We ran GGA-PBEsol on the band of the C-H stretch of CH2 bonded to C and N (mixed with the symmetric C-H stretch of CH3 bonded to N; the lower in wavenumber of 2 such; 3 modes per cell) at the reacting site after the step Si-H* + Hf(NEtMe)4 → Si-Hf(NEtMe)3* + HNEtMe on H-passivated Si0.5Ge0.5(100)-2×1 surface with one H atom per dimer atom (supercell cross-section 1.2 nm²) (remark: not checked against measurements; one random arrangement of the alloy; the product may have lower forms; rough, from few k-points) and found that its sum of the two in-plane components of the infrared intensity per cell is 160 km/mol.